Computed values

PBEsol gives Ba4PCl5 (Immm, no. 71) (remark: doubtful) a mean electron mass of 0.52 electron masses.